| formula | symmetry | case | theory | surface energy per unit area [J/m2] |
|---|---|---|---|---|
| clinopyroxene MgGeO₃ | - | (110) facet, O termination above Mg | r2SCAN | 1.03 |
| Nb₆NaO₁₅F | Amm2 | (010) facet, Nb₂O₃ termination above O | r2SCAN | 0.89 |
| ordered Mg₀.₂₅Zn₀.₇₅Se | P-43m | (100) facet, half a plane of Zn termination above 2 Se | r2SCAN | 0.56 |
| half-Heusler TiIrSb | F-43m | (110) surface, ending in TiIrSb over TiIrSb | r2SCAN | 1.76 |
| BeB2C2 | Pmmn | (010) surface, ending in Be over B4C4 | r2SCAN | 1.02 |
| ordered Mg₀.₂Hg₀.₄Cd₀.₄Se | I-4m2 | (100) facet, MgHg₂Cd₂Se₅ termination above MgHg₂Cd₂Se₅ | r2SCAN+rVV10 | 0.43 |
| eta-Ti₃N₂ | R-3m | (01-12) facet, Ti termination above N, Ti and N | r2SCAN | 2.48 |
| SrGeTeO6 | P312 | (0001) surface, ending in half a plane of Sr over 3 O | r2SCAN | 1.05 |
| Ni₉Mg₂La | R-3m | (0001) facet, half a plane of Ni termination above Mg | r2SCAN | 1.89 |
| Al₄CuPdY₂ | Amm2 | (100) facet, half a plane of YCu termination above Al | r2SCAN | 1.84 |
| AlLaH₆ | R-3m | (11-20) facet, 2 H termination above LaAlH₂ | r2SCAN | 0.52 |
| Os₂Mg₄LiH₁₃ | P6₃/mmc | (10-10) facet, half a plane of Mg₄H₆ termination above 4 H | r2SCAN | 0.52 |
| MgCsH₃ | R-3m | (01-12) facet, half a plane of H termination above Cs | r2SCAN | 0.34 |
| Zr2Nb2C3 | C2/m | (001) surface, ending in Nb over C | r2SCAN | 2.32 |
| Y3In5S12 | P21/m | (10-1) surface, ending in half a plane of Y over InS | r2SCAN | 0.48 |
| wurtzite-stannite Cu2ZnGeS4 | Pmn21 | (110) surface, ending in ZnS over CuS | r2SCAN | 0.34 |
| Zn2InPN4 | Pmn21 | (110) surface, ending in In over N | r2SCAN | 1.44 |
| B2 AuMg | Pm-3m | (100) facet, half a plane of Au termination above Mg | r2SCAN | 1.22 |
| half-Heusler YPdBi | F-43m | (100) surface, ending in half a plane of Pd over YBi | r2SCAN | 1.03 |
| V₃CP | Cmcm | (130) facet, P termination above V | r2SCAN | 1.51 |
| rock salt BiSc | - | (110) facet, BiSc termination above BiSc | r2SCAN+rVV10 | 1.17 |
| β-AlNaO₂ | - | (010) facet, O termination above NaAl | r2SCAN | 1.60 |
| Ca2Ru3O8 | C2/m | (110) surface, ending in O over O and Ca | r2SCAN | 1.08 |
| Sn₂TiCuS₅ | Cmc2₁ | (010) facet, Sn termination above S, S, TiS and Sn | r2SCAN+rVV10 | 0.55 |